Calculated properties

Q: What does DFT (r2SCAN) give for an isolated Pd solute atom in FeCo₇ (Fm-3m)?
A: The solution energy of Pd is 0.29 eV, the enthalpy of solution of Pd at saturation is 0.37 eV and the Pd impurity relaxation volume Ω_rel is 4.2 Å^3.

Task: estimate the DFT (r2SCAN) result for an isolated Pd solute atom in Fe₂CoSn (F-43m).
Answer: solution energy of Pd -1.09 eV, enthalpy of solution of Pd at saturation -0.08 eV and Pd impurity relaxation volume Ω_rel 5.4 Å^3

Task: estimate the DFT (r2SCAN) result for a dilute Pd solute in Mn2FeGe5 (P-4n2).
Answer: solution energy of Pd -0.21 eV, enthalpy of solution of Pd at saturation 0.67 eV and Pd impurity relaxation volume Ω_rel 10.5 Å^3

Task: estimate the DFT (r2SCAN) result for a dilute Pd solute in Ta5Ru6Rh (Immm).
Answer: solution energy of Pd -0.45 eV, enthalpy of solution of Pd at saturation 0.01 eV and Pd impurity relaxation volume Ω_rel 1.0 Å^3

Task: estimate the DFT (r2SCAN) result for an isolated Pd solute atom in W₈Cr (I4/mmm).
Answer: solution energy of Pd 1.07 eV, enthalpy of solution of Pd at saturation 1.37 eV and Pd impurity relaxation volume Ω_rel 3.4 Å^3

Q: What does DFT (r2SCAN) give for an isolated Pd solute atom in Co₁₀GeB₃ (Fm-3m)?
A: The solution energy of Pd is 0.14 eV, the enthalpy of solution of Pd at saturation is 0.82 eV and the Pd impurity relaxation volume Ω_rel is 4.8 Å^3.

Task: estimate the DFT (r2SCAN) result for an isolated Pd solute atom in ScZr₅N₄ (C2/m).
Answer: solution energy of Pd 1.48 eV, enthalpy of solution of Pd at saturation 2.83 eV and Pd impurity relaxation volume Ω_rel -2.4 Å^3

Q: What does DFT (r2SCAN) give for a dilute Pd solute in V4SiC2 (Cmcm)?
A: The solution energy of Pd is 0.00 eV, the enthalpy of solution of Pd at saturation is 0.48 eV and the Pd impurity relaxation volume Ω_rel is 4.3 Å^3.

Q: What does DFT (r2SCAN) give for an isolated Pd solute atom in Hf₅MoN₆ (C2/m)?
A: The solution energy of Pd is 0.19 eV, the enthalpy of solution of Pd at saturation is 0.57 eV and the Pd impurity relaxation volume Ω_rel is 3.4 Å^3.

Task: estimate the DFT (r2SCAN) result for an isolated Pd solute atom in ScHf₄N₄ (I4/m).
Answer: solution energy of Pd 0.99 eV, enthalpy of solution of Pd at saturation 2.15 eV and Pd impurity relaxation volume Ω_rel 3.6 Å^3

Task: estimate the DFT (r2SCAN) result for an isolated Pd solute atom in C54-TiSi₂.
Answer: solution energy of Pd -0.02 eV, enthalpy of solution of Pd at saturation 1.00 eV, Pd impurity relaxation volume Ω_rel -0.6 Å^3 and binding energy Eb of the Pd–vacancy pair 0.82 eV

Q: What does DFT (r2SCAN) give for an isolated Pd solute atom in Ir₂B (P6₃/mmc)?
A: The solution energy of Pd is 0.19 eV, the enthalpy of solution of Pd at saturation is 0.50 eV and the Pd impurity relaxation volume Ω_rel is 0.5 Å^3.

Q: What does DFT (r2SCAN) give for an isolated Pd solute atom in Nb₃C (Pmmn)?
A: The solution energy of Pd is 1.49 eV, the enthalpy of solution of Pd at saturation is 2.48 eV and the Pd impurity relaxation volume Ω_rel is -2.7 Å^3.